compound	case	theory	remark	stable charge with the Fermi level at the VBM of Si [e]	stable charge with the Fermi level at the CBM of Si [e]
nitrided SiO2 on Si(001)	Si dangling bond (backed by three Si, a centre of the Pb family) near the interface, 1.0 Å into the Si from interface 1	HISS	one site in one model; shallow levels aren't counted	0.00	-1
an N vacancy near the interface of Si3N4 on Si(111)	4.2 Å into the amorphous Si3N4 from interface 2, at a site bonded to 3 Si	r2SCAN	one site in one model; shallow levels aren't counted; includes a wider rearrangement of the stack	1	0.00
interstitial H near the interfaces of the Hf₀.₅Zr₀.₅O₂/SiO₂/Si(001) structure	1.4 Å into the amorphous Hf0.5Zr0.5O2 from interface 3, the second interface of SiO2 with Hf0.5Zr0.5O2, bonded to 1 O at charge +1, bonded to 2 Hf + 1 Zr at charge -1	HSE06	one site in one model; shallow levels aren't counted; includes a wider rearrangement of the stack; its depth differs with its charge	1	-1
an O vacancy with added H near the interface of La-doped HfO2/SiO2 on Si(001)	0.2 Å into the amorphous HfO2 from interface 2, the first interface of SiO2 with HfO2	HSE06	one site in one model; shallow levels aren't counted; the passivant doesn't stay bonded at the defect; includes a wider rearrangement of the stack; its depth differs with its charge	3	1